Formula  Symmetry  System  Theory  Remark  Result
MnNiP2  No. 164  cell parameters taken from MnNiAs2  PBE  -  avg. NN distance r_NN 2.450 Å; mean bond length between the P site and its 6 nearest neighbours 2.467 Å
MoSSe  -  sheet  PBE  -  mean in-plane stiffness (2D Young's modulus) 112.8 N/m
CrTiZrN3  No. 44  ε_biax = -1% in the (001) plane  PBE  -  unit-cell edge length a 3.043 Å; b lattice parameter 4.352 Å; c-axis length 9.229 Å; mass density 6.334 g/cm3; avg. NN distance r_NN 2.100 Å; d_min(Cr–first shell) 2.063 Å
LiAgH2O2  No. 28  P = 6 GPa  r2SCAN+D3(BJ)  -  effective mass of electrons 0.63 mₑ
PtNi4  R-3m  -  rVV10  -  magnetic moment 0.60 μB/atom
Au3Cu4  No. 44  -  EAM (force field)  doubtful: it relaxed to a cell whose proportions differ from the given one's by over 8%; without LO-TO splitting  highest phonon wavenumber at q = 0 (without LO–TO splitting) 222 cm⁻¹
HgCuSTe  R3m  -  PBE  -  mass density 6.838 g/cm3; avg. NN distance r_NN 2.457 Å; unit-cell edge length a 4.061 Å; c-axis length 43.23 Å; mean bond length between the Cu site and its 4 nearest neighbours 2.470 Å
CdSe  -  sheet  HSEsol  doubtful  E_vac − E_VBM 5.99 eV